DFT results

When MgFeF₄ (space group C2/c, monoclinic) is calculated with HSE, the computed smallest direct gap is 4.05 eV.